CoC2N2S2, free-standing 2D crystal, +1.5% uniaxial strain in its plane, at right angles to a shortest lattice vector; MACE-MPA-0 (machine-learned potential); lowest optical phonon at the zone centre (negative if imaginary): 154.7 cm⁻¹
trigonal Cd3SSeTe in P3m1, #156; SevenNet-0 (machine-learned potential); lowest optical phonon at the zone centre (negative if imaginary): 28.85 cm⁻¹